Calculated properties

La<sub>2</sub>PoH<sub>4</sub> [R-3m] by PBEsol -> theoretical max. energy gap near E<sub>F</sub> 1.461 eV, theoretical HOMO-LUMO gap 1.461 eV
GaInScN<sub>3</sub> [Cc], Cd<sub>Sc</sub>, 1 in 6 by PBEsol -> net spin magnetic moment per cell 1 μB, largest local magnetic moment (spin contribution) 0.159 μB
calcium stannate (CaSnO<sub>3</sub>) [R-3], (10-11) slab, 9.1 Å film by HSE06 -> mean nearest-neighbour distance 2.053 angstrom, z<sub>max</sub> − z<sub>min</sub> of the slab's atomic positions 8.546 angstrom, shortest nearest-neighbor distance 1.924 angstrom
Ta2NbGe2 [P4/mbm], (100) surface, 3.4 Å film by r2SCAN -> surface formation energy 2.39 J m⁻²
rubidium iodate (RbIO<sub>3</sub>) [Pmn2<sub>1</sub>], F<sub>O</sub> (2-fold site), 1 in 24 by r2SCAN+D3(BJ)-ATM -> net spin magnetic moment per cell 1 μB, largest local magnetic moment (spin contribution) 0.149 μB
Ta<sub>2</sub>ZrN [P4/nmm] by PET-OMat-S (machine-learned potential) -> atomic volume 15.5 Å3/atom
Rh3Ga [Pm-3m], (111) surface, 10.9 Å film by OFR2 -> D(E) averaged from about 0.2 eV below to about 0.2 eV above E<sub>F</sub> 1.325 states/eV per atom
LaSF [P-6m2], O substituting for F, 1 in 18 by r2SCAN -> substitution energy 2.96 eV
Al<sub>2</sub>GaP<sub>2</sub>Sb [Cm], (010) slab, 8.0 Å film by r2SCAN -> electron affinity (EA) 4.11 eV
Sn<sub>2</sub>Pb<sub>3</sub>SeTe<sub>4</sub> [I4/mmm], (110) slab, 9.5 Å film by r2SCAN+rVV10 -> surface formation energy 0.37 J m⁻²
Ta<sub>3</sub>Ti<sub>5</sub>C<sub>4</sub> [R3m] by PBEsol -> D(E) averaged from about 0.4 eV below to about 0.4 eV above E<sub>F</sub> 0.649 states/eV per atom
cerium monoxide (CeO) [Fm-3m], (001) slab, 9.8 Å film by HSE06 -> WF 2.11 eV
Na<sub>2</sub>KP [Pmmn] by PBEsol -> Hill shear modulus 10.76 GPa, isotropic Young's modulus in the Voigt–Reuss–Hill (VRH) scheme 26.74 GPa, ν (Hill average) 0.243, polycrystalline P-wave velocity 4.257 km s⁻¹, polycrystalline transverse sound velocity 2.480 km s⁻¹
Co<sub>2</sub>RuW [P4/mmm] by TM -> D(E) averaged from about 0.4 eV below to about 0.4 eV above E<sub>F</sub> 0.810 states/eV per atom
La2Pt3PdSn2 [P3m1], neutral Pd vacancy, 32-atom cell by TASK -> D(E) averaged from about 0.4 eV below to about 0.4 eV above E<sub>F</sub> 0.529 states/eV per atom
TaNb2Co9 [R-3m], (0001) surface, 18.5 Å film by SOGGA -> WF 4.81 eV